According to r2SCAN+rVV10//rev-vdW-DF2, the splitting of surface-bound SiI₂OH into surface-bound SiIOH and one iodine adatom on the molybdenum/silicon-terminated (110) face of tetragonal MoSi₂ (remark: not checked against measurements) has a ΔE of reaction with adsorbates at infinite separation of 0.08 eV.